DFT results

Within r2SCAN+rVV10, C₄H₁₀Cl₂CuN₂O₄ [C2/c] is found to have a shortest H–O bond length of 0.99 Å, a shortest N–H bond length of 1.03 Å, a shortest H–C bond length of 1.09 Å, a shortest C–O bond length of 1.25 Å, a shortest Cu–O bond length of 1.95 Å and a shortest H–Cl bond length of 2.13 Å.
Cu₃Pt₃Mn₂ [Pmmm] was studied in r2SCAN, where its N(EF) equals 0.26 per eV per atom.
Within r2SCAN, CuCa₂Ge₃ [Pmm2] is found to have an ε1 at 633 nm of 14 and an imaginary relative permittivity (2nk) at 633 nm of 16.
Within GW (G₀W₀@r2SCAN), ZrNa₂Se₃ [C2/m] is found to have a calculated bandgap of 2.61 eV.
Within r2SCAN, PtRhSrGe₂ [I-4m2] is found to have a L* (CIELAB colour) of 72, a color coordinate a* of 1, a color parameter b* of 3 and a C*ab of 4.
CuRu₅V₄ [P4/mmm] was studied in r2SCAN, where its average interband ε₂ between 800 and 2500 nm equals 49.
Zr2AlSb3 [P-4m2] was studied in r2SCAN, where its Im ε_inter at ħω = 3 eV equals 20 and its Im ε_inter at ħω = 5 eV equals 15.
OsCaRaO₆ [P312] was studied in r2SCAN, where its effective mass of holes in the a–b plane equals 2.0 m_e and its hole mass parallel to the c-axis equals 2.0 m_e.
Within r2SCAN+rVV10, SnN₂Te₂ [C2/m] is found to have a closest N–N contact distance of 1.09 Å and a shortest Sn–Te bond length of 2.94 Å.
Within r2SCAN, Tm₄Na₅Si₄O₁₆F [I-4] is found to have a mean Bader basin volume V_Bader of Na of 8.3 Å³, a mean Bader basin volume V_Bader of Tm of 11.8 Å³, a mean Bader basin volume V_Bader of Si of 2.7 Å³, a mean Bader basin volume V_Bader of O of 14.9 Å³ and a mean Bader basin volume V_Bader of F of 11.2 Å³.
Within r2SCAN, AuCuPd₄ [P4/mmm] is found to have an unscreened Drude plasma energy of 5.89 eV, an unscreened plasma energy (minimum over polarisation directions) of 5.42 eV, a localized surface plasmon resonance quality factor −ε1/ε2 at 633 nm of 0.67, a fraction of incident sunlight absorbed by an opaque specimen of 30 %, a daylight transmission at 10 nm thickness of 26 % and a width of the hyperbolic frequency range of 0.00 eV.
Au₄AgCa [F-43m] was studied in r2SCAN, where its Im ε_inter at ħω = 0.5 eV equals 52, its Im ε_inter at ħω = 0.75 eV equals 30, its Im ε_inter at ħω = 1 eV equals 36, its Im ε_inter at ħω = 1.25 eV equals 48, its Im ε_inter at ħω = 1.5 eV equals 22 and its Im ε_inter at ħω = 2 eV equals 11.
Y2Cr4Al3C3 [C2/c] was studied in r2SCAN, where its calculated bandgap equals 0.00 eV.
CdK₆O₄ [P6₃mc] was studied in r2SCAN + SOC, where its band gap Eg including spin-orbit coupling (r2SCAN) equals 2.15 eV.
Within r2SCAN, Ir₆LaGe₆ [P6/mmm] is found to have an average interband ε₂ between 800 and 2500 nm of 22.
Ga₂Rh₄MgSc [P4/mmm] was studied in r2SCAN, where its plasma frequency ωp equals 4.06 eV, its Fermi velocity vF (rms) equals 6.40 ×10⁵ m/s, its bulk resistivity × electron mean free path equals 20.5 ×10⁻¹⁶ Ω m², its smallest intraband plasma frequency equals 4.03 eV, its highest plasma frequency ωp in any direction equals 4.12 eV and its ρλ along the most favorable axis equals 19.8 ×10⁻¹⁶ Ω m².